ZnO, Mo-for-Zn substitution, charge +2, spin 1, about C3v symmetry, nucleus: Zn with 4 O at 1.96 to 2.03 Å, 3.45 Å from the atom with the most spin, mean of 3 alike
functional: HSE
remark: the isotropic part lacks core polarization
isotropic ⁶⁷Zn hyperfine coupling a: 4.41 MHz
axial ⁶⁷Zn hyperfine coupling b (A∥ = a + 2b): 0.26 MHz

monoclinic ZrO2 (space group P2_1/c, no. 14), Zn-for-Zr substitution, charge -1, spin 1/2, about C1 symmetry, nucleus: Zn with 3 O at 2.00 to 2.05 Å, part of the defect, 2.6 Å from the atom with the most spin
functional: r²SCAN on HSE06 geometries
remark: this charge is never the stable one; the isotropic part lacks core polarization
isotropic ⁶⁷Zn hyperfine coupling a: -12.8 MHz
axial ⁶⁷Zn hyperfine coupling b (A∥ = a + 2b): 1.29 MHz

GaAs, antisite Ga on the As sublattice paired with a Zn-for-Ga substitution, charge 0, spin 1/2, about Cs symmetry, nucleus: Zn with 3 As at 2.39 to 2.40 Å, part of the defect, 3.13 Å from the atom with the most spin
functional: HSE
remark: probably depends on the cell's size; the isotropic part lacks core polarization
isotropic ⁶⁷Zn hyperfine coupling a: -2.68 MHz
axial ⁶⁷Zn hyperfine coupling b (A∥ = a + 2b): -0.29 MHz